First-principles data

At the r2SCAN+rVV10 level, the etch step (*Si)(*SiH)2SiF + HF(g) + H2O(g) → (*Si)(*SiH)SiF2 + *SiH2 + H2O(g) (HF breaking the Si-Si chain bond, with H2O as the proton's relay) on Si(110), with one H on each top Si atom (1.25 nm² cell) shows a dipole change Δμ per cell along the outward surface normal (TS minus starting surface) of 0.15 e Å, a q_Hirshfeld(reacting F, TS) of -0.21 e, a q_Hirshfeld(reacting O, TS) of -0.15 e and a post-reaction outward dipole of the simulation cell minus that of the pre-reaction surface (any gas-phase product excluded) of -0.04 e Å.